Calculated properties

formula	symmetry	method	volume per atom [Å³/atom]
FeCu	P4/mmm, #123	EAM (force field)	12.0
Hf$_{2}$ZrSTe$_{3}$Se$_{2}$	Cm, #8	r2SCAN+D3(BJ)	27.9
SnCuO$_{2}$	P4mm, #99	PBE+D3(BJ)	15.3
spinel MgIn2O4	Fd-3m	SevenNet-0+D3(BJ) (machine-learned potential)	13.0